## CoSO4 (Cmcm), (110) surface, ending in half a plane of Co over O
r²SCAN+U results
ESS − EV (filled surface states): 0.34 eV
direction-averaged surface stress (tensile positive): -1.5 N/m

## MgW2O6(1 0 0) slab (Pmn21, #31), top layer MgO2, then 2 O, from the bulk band edges
r²SCAN+U results
conduction band minimum below the vacuum level: 3.68 eV